Task: estimate the r2SCAN on r2SCAN+rVV10 geometries result for a C atom (bonded to 2 H and 2 C; C-C 1.52 to 1.53 Å) of intact adsorbed BuPO3H2 on amorphous Al₂O₃ surface with OH at an areal density of 7.2 nm⁻² (0.45 nm⁻² coverage) (remark: one small patch, and a learned potential made the glass; the surface is metastable, as it has a lower form).
Answer: C Bader charge (ground state) 0.03 e, q_Bader(C) with the core hole (hole charge included) -1.08 e and ΔN_Bader of the adsorbate (core-hole state minus ground state, overestimates charge transfer) 0.08

Q: What does r2SCAN on r2SCAN+rVV10 geometries give for a C atom (in C3H9OSi; bonded to 3 H and Si; C-Si 1.86 Å; one of 2 alike) of reacted SiMe3(OH) (split into C3H9OSi (on Hf) and H (on O)) on pristine (-111) facet of m-HfO₂ (0.76 nm⁻² coverage) (remark: other products may be lower)?
A: The C Bader charge (ground state) is -0.70 e, the q_Bader(C) with the core hole (hole charge included) is -1.39 e, the ΔN_Bader of the adsorbate (core-hole state minus ground state, overestimates charge transfer) is 0.11 and the highest minus lowest initial-state C 1s core-level shift (CLS) among like atoms is 0.13 eV.